{"compound": "C12H10CuN6O3", "space_group": "P-1", "method": "r2SCAN+rVV10 shifted to the HSE06 gap", "refractive index at long wavelengths": 1.87, "electronic permittivity": 3.49, "refractive index at 589 nm": 1.93, "birefringence at long wavelengths": 0.579, "birefringence at 589 nm": 0.653, "Abbe number": 17}
{"compound": "sodium aluminium sulfate", "space_group": "C2/m", "method": "r2SCAN shifted to the HSE06 gap", "refractive index at long wavelengths": 1.57, "electronic permittivity": 2.47, "refractive index at 589 nm": 1.58, "birefringence at long wavelengths": 0.022, "birefringence at 589 nm": 0.023, "Abbe number": 91}
{"compound": "NdTeF", "space_group": "P4/nmm", "method": "r2SCAN shifted to the HSE06 gap", "refractive index at long wavelengths": 2.83, "electronic permittivity": 7.98, "refractive index at 589 nm": 3.10, "birefringence at long wavelengths": 0.264, "birefringence at 589 nm": 0.299, "onset of direct absorption at 1 per μm [eV]": 1.40}
{"compound": "GdTi2O5", "space_group": "Pbam", "method": "r2SCAN+U shifted to the HSE06 gap", "refractive index at long wavelengths": 2.28, "electronic permittivity": 5.20, "refractive index at 589 nm": 2.55, "birefringence at long wavelengths": 0.104, "birefringence at 589 nm": 0.297, "onset of direct absorption at 1 per μm [eV]": 1.80}
{"compound": "CaRu(PO4)2", "space_group": "C2/m", "method": "r2SCAN shifted to the HSE06 gap", "refractive index at long wavelengths": 1.92, "electronic permittivity": 3.68, "refractive index at 589 nm": 2.01, "birefringence at long wavelengths": 0.062, "birefringence at 589 nm": 0.104, "onset of direct absorption at 1 per μm [eV]": 2.53}
{"compound": "NaAgCu2F8", "space_group": "I-4", "method": "r2SCAN shifted to the HSE06 gap", "refractive index at long wavelengths": 2.90, "electronic permittivity": 8.42, "birefringence at long wavelengths": 1.812, "birefringence at 589 nm": 0.493, "onset of direct absorption at 1 per μm [eV]": 1.16, "calculated onset above band gap [eV]": 0.00}
{"compound": "La3Ga5NbO14", "space_group": "C2", "method": "r2SCAN shifted to the HSE06 gap", "refractive index at long wavelengths": 1.97, "electronic permittivity": 3.88, "refractive index at 589 nm": 2.14, "birefringence at long wavelengths": 0.108, "birefringence at 589 nm": 0.437, "onset of direct absorption at 1 per μm [eV]": 2.23}
{"compound": "K2BiMoO4(PO4)", "space_group": "Ibca", "method": "r2SCAN shifted to the HSE06 gap with spin–orbit coupling", "refractive index at long wavelengths": 1.84, "electronic permittivity": 3.38, "refractive index at 589 nm": 1.88, "birefringence at long wavelengths": 0.032, "birefringence at 589 nm": 0.031, "Abbe number": 27}
{"compound": "C15H14Cl2FNO3", "space_group": "P-1", "method": "r2SCAN+rVV10 shifted to the HSE06 gap", "refractive index at long wavelengths": 1.72, "electronic permittivity": 2.96, "refractive index at 589 nm": 1.76, "birefringence at long wavelengths": 0.242, "birefringence at 589 nm": 0.281, "Abbe number": 23}
{"compound": "sodium triniobate", "space_group": "Pmmn", "method": "r2SCAN shifted to the HSE06 gap", "refractive index at long wavelengths": 2.01, "electronic permittivity": 4.05, "refractive index at 589 nm": 2.07, "birefringence at long wavelengths": 0.105, "birefringence at 589 nm": 0.112, "Abbe number": 27}
{"compound": "Rb2HgI2F2", "space_group": "I4/mmm", "method": "r2SCAN+rVV10 shifted to the HSE06 gap", "refractive index at long wavelengths": 1.88, "electronic permittivity": 3.54, "refractive index at 589 nm": 1.95, "birefringence at long wavelengths": 0.274, "birefringence at 589 nm": 0.333, "Abbe number": 17}
{"compound": "Cs2NaTl3Br6", "space_group": "C2/m", "method": "r2SCAN+rVV10 shifted to the HSE06 gap", "refractive index at long wavelengths": 1.90, "electronic permittivity": 3.60, "refractive index at 589 nm": 1.96, "birefringence at long wavelengths": 0.017, "birefringence at 589 nm": 0.020, "Abbe number": 21}